Relaxed structures from a DFT study of BCl adsorbed on Rh(100)

They can include metastable forms and reference structures, such as a clean host or a free molecule. Learned potentials proposed many of the starting structures, and made any amorphous part.

A slab (BClRh80), relaxed in rev-vdW-DF2 with the first 48 atoms held:
82
Lattice="10.7803 0 0 0 10.7803 0 0 0 22.5" pbc="T T F"
Rh 0 0 6
Rh 2.695 0 6
Rh 5.39 0 6
Rh 8.085 0 6
Rh 0 2.695 6
Rh 2.695 2.695 6
Rh 5.39 2.695 6
Rh 8.085 2.695 6
Rh 0 5.39 6
Rh 2.695 5.39 6
Rh 5.39 5.39 6
Rh 8.085 5.39 6
Rh 0 8.085 6
Rh 2.695 8.085 6
Rh 5.39 8.085 6
Rh 8.085 8.085 6
Rh 1.347 1.347 7.906
Rh 4.043 1.347 7.906
Rh 6.738 1.347 7.906
Rh 9.433 1.347 7.906
Rh 1.347 4.043 7.906
Rh 4.043 4.043 7.906
Rh 6.738 4.043 7.906
Rh 9.433 4.043 7.906
Rh 1.347 6.738 7.906
Rh 4.043 6.738 7.906
Rh 6.738 6.738 7.906
Rh 9.433 6.738 7.906
Rh 1.347 9.433 7.906
Rh 4.043 9.433 7.906
Rh 6.738 9.433 7.906
Rh 9.433 9.433 7.906
Rh 0 0 9.811
Rh 2.695 0 9.811
Rh 5.39 0 9.811
Rh 8.085 0 9.811
Rh 0 2.695 9.811
Rh 2.695 2.695 9.811
Rh 5.39 2.695 9.811
Rh 8.085 2.695 9.811
Rh 0 5.39 9.811
Rh 2.695 5.39 9.811
Rh 5.39 5.39 9.811
Rh 8.085 5.39 9.811
Rh 0 8.085 9.811
Rh 2.695 8.085 9.811
Rh 5.39 8.085 9.811
Rh 8.085 8.085 9.811
Rh 1.345 1.347 11.736
Rh 4.043 1.347 11.729
Rh 6.74 1.347 11.736
Rh 9.433 1.347 11.742
Rh 1.355 4.035 11.717
Rh 4.043 4.045 11.736
Rh 6.73 4.035 11.717
Rh 9.433 4.044 11.736
Rh 1.346 6.738 11.736
Rh 4.043 6.738 11.742
Rh 6.739 6.738 11.736
Rh 9.433 6.738 11.722
Rh 1.356 9.441 11.717
Rh 4.043 9.43 11.736
Rh 6.73 9.441 11.717
Rh 9.433 9.431 11.736
Rh 0.004 2.702 13.553
Rh 2.692 2.698 13.554
Rh 5.393 2.698 13.554
Rh 8.081 2.702 13.553
Rh 2.688 5.386 13.553
Rh 5.397 5.386 13.553
Rh 8.092 5.397 13.603
Rh 10.774 5.397 13.603
Rh 2.688 8.089 13.553
Rh 5.397 8.089 13.553
Rh 8.091 8.079 13.603
Rh 10.774 8.079 13.603
Rh 0.004 10.773 13.553
Rh 2.693 10.778 13.554
Rh 5.393 10.778 13.554
Rh 8.081 10.773 13.553
B 9.433 6.738 14.673
Cl 9.432 6.74 16.452

A slab (BClRh80), relaxed in rev-vdW-DF2 with the first 48 atoms held:
82
Lattice="10.7803 0 0 0 10.7803 0 0 0 22.5" pbc="T T F"
Rh 0 0 6
Rh 2.695 0 6
Rh 5.39 0 6
Rh 8.085 0 6
Rh 0 2.695 6
Rh 2.695 2.695 6
Rh 5.39 2.695 6
Rh 8.085 2.695 6
Rh 0 5.39 6
Rh 2.695 5.39 6
Rh 5.39 5.39 6
Rh 8.085 5.39 6
Rh 0 8.085 6
Rh 2.695 8.085 6
Rh 5.39 8.085 6
Rh 8.085 8.085 6
Rh 1.347 1.347 7.906
Rh 4.043 1.347 7.906
Rh 6.738 1.347 7.906
Rh 9.433 1.347 7.906
Rh 1.347 4.043 7.906
Rh 4.043 4.043 7.906
Rh 6.738 4.043 7.906
Rh 9.433 4.043 7.906
Rh 1.347 6.738 7.906
Rh 4.043 6.738 7.906
Rh 6.738 6.738 7.906
Rh 9.433 6.738 7.906
Rh 1.347 9.433 7.906
Rh 4.043 9.433 7.906
Rh 6.738 9.433 7.906
Rh 9.433 9.433 7.906
Rh 0 0 9.811
Rh 2.695 0 9.811
Rh 5.39 0 9.811
Rh 8.085 0 9.811
Rh 0 2.695 9.811
Rh 2.695 2.695 9.811
Rh 5.39 2.695 9.811
Rh 8.085 2.695 9.811
Rh 0 5.39 9.811
Rh 2.695 5.39 9.811
Rh 5.39 5.39 9.811
Rh 8.085 5.39 9.811
Rh 0 8.085 9.811
Rh 2.695 8.085 9.811
Rh 5.39 8.085 9.811
Rh 8.085 8.085 9.811
Rh 1.356 1.34 11.718
Rh 6.73 1.34 11.718
Rh 9.433 1.349 11.736
Rh 4.043 1.351 11.736
Rh 1.346 4.043 11.736
Rh 4.043 4.043 11.742
Rh 6.739 4.043 11.736
Rh 9.433 4.043 11.722
Rh 1.356 6.746 11.718
Rh 4.043 6.736 11.736
Rh 6.73 6.746 11.718
Rh 9.433 6.737 11.736
Rh 1.345 9.433 11.736
Rh 4.043 9.433 11.729
Rh 6.74 9.433 11.736
Rh 9.433 9.433 11.742
Rh 0.004 0.008 13.553
Rh 2.693 0.003 13.554
Rh 5.393 0.003 13.554
Rh 8.081 0.007 13.553
Rh 2.688 2.692 13.553
Rh 5.397 2.692 13.553
Rh 8.092 2.702 13.603
Rh 10.774 2.702 13.603
Rh 2.688 5.395 13.553
Rh 5.397 5.395 13.553
Rh 8.092 5.384 13.604
Rh 10.774 5.384 13.604
Rh 0.004 8.079 13.553
Rh 2.693 8.084 13.554
Rh 5.393 8.083 13.554
Rh 8.081 8.079 13.553
B 9.433 4.043 14.675
Cl 9.433 4.041 16.454
